{"compound": "Fe4 Mn1 Ti1", "space_group": "F-43m, No. 216", "system": "point defect Sc_Ti, 1 in every 4 substituted", "method": "r²SCAN", "remark": "doubtful", "lattice parameter along the a axis [Å]": 6.780, "average nearest-neighbor distance at the 16-coordinate dopant site [Å]": 2.861, "per-atom volume change ΔV/V_0 [%]": 0.792}
{"compound": "P1 Se1 Y1 Zr1", "space_group": "R3m, No. 160", "system": "neutral point defect V_P, 28-atom simulation cell", "method": "HSE", "density of electronic states g(E) within roughly 0.4 eV on either side of the Fermi level [states/eV per atom]": 0.370}
{"compound": "Mo1 Nb1 S2 Se2", "space_group": "Cm, No. 8", "system": "2D sheet, 1 layer thick", "method": "rVV10", "density of electronic states g(E) within roughly 0.2 eV on either side of the Fermi level [states/eV per atom]": 0.625}
{"compound": "Au4Cu", "space_group": "I4/mmm", "method": "r2SCAN+SOC", "remark": "doubtful: the k-mesh, or the interpolation on it, may be too coarse", "density of electronic states g(E) within roughly 0.4 eV on either side of the Fermi level [states/eV per atom]": 0.259}
{"compound": "Al1 Co1 Cu1 Ir1", "system": "(110) surface slab, with a thickness of about 8 Å", "method": "GGA-PBEsol", "net magnetic moment μ [μB/atom]": 0.36}
{"compound": "Cr1 Ir2 Zn1", "space_group": "P4/mmm, No. 123", "system": "neutral point defect Zn_Cr, 32-atom simulation cell", "method": "r²SCAN", "density of electronic states g(E) within roughly 0.4 eV on either side of the Fermi level [states/eV per atom]": 0.672}
{"compound": "Au3 Ca2 Ga4 In1", "space_group": "P-4m2, No. 115", "system": "point defect Zn_In, 1 in every 4 substituted", "method": "r²SCAN", "density of electronic states g(E) within roughly 0.4 eV on either side of the Fermi level [states/eV per atom]": 0.374}
{"compound": "Lu5 Tl3", "space_group": "P63/mcm, No. 193", "system": "neutral point defect Tl_Lu (8-fold site), Tl-rich limit, 32-atom supercell", "method": "GGA-PBEsol", "defect formation energy [eV]": 0.45}
{"compound": "Al1 Ga5 N4 P2", "space_group": "R3, No. 146", "system": "point defect B_Ga (next to 4 N), 1 in every 10 substituted", "method": "HSE", "lattice parameter along the a axis [Å]": 5.804, "c-axis length [Å]": 16.27, "average nearest-neighbor distance at the 4-coordinate dopant site [Å]": 1.730, "per-atom volume change ΔV/V_0 [%]": -5.015}
{"compound": "zirconium ditelluride", "space_group": "P63mc, No. 186", "system": "2D sheet, 1 layer thick", "method": "rev-vdW-DF2", "density of electronic states g(E) within roughly 0.2 eV on either side of the Fermi level [states/eV per atom]": 0.338}
{"compound": "CsHg2GaSe4", "space_group": "I222", "method": "LDA", "theoretical lowest direct bandgap [eV]": 1.460}
{"compound": "Ni4Cu3Al", "space_group": "Pmm2", "system": "Sn substituting for Al, 1 in 4", "method": "GGA-PBEsol", "density of electronic states g(E) within roughly 0.4 eV on either side of the Fermi level [states/eV per atom]": 0.840}
{"compound": "Cr1 Ga1 Mg14", "space_group": "P-6m2, No. 187", "system": "neutral point defect Cr_Mg (next to 1 Cr, 1 Ga and 10 Mg), 32 atoms per supercell, pure elements as reference", "method": "r²SCAN", "defect formation energy [eV]": 0.74}
{"compound": "C3 S2 Ti6", "space_group": "C2/m, No. 12", "method": "r²SCAN", "ρ [g/cc]": 4.431, "mean distance to the closest neighbouring atom [Å]": 2.164, "lattice parameter along the a axis [Å]": 5.485, "b-axis lattice constant [Å]": 9.495, "c-axis length [Å]": 5.870, "β angle of the conventional unit cell [deg]": 108.3}
{"compound": "L12 MnPt3", "method": "LDA", "net magnetic moment μ [μB/atom]": 1.03, "observed": "saturation moment per atom = 1.03 μB (Cu3Au type, 77 K)"}
{"compound": "Br6 Ca2 Mn1", "space_group": "P-31m, No. 162", "method": "HSE", "theoretical largest spacing between adjacent energy levels near the Fermi level [eV]": 4.893, "theoretical HOMO-LUMO gap [eV]": 4.893, "max. atomic spin moment m_s [Bohr magnetons]": 4.576}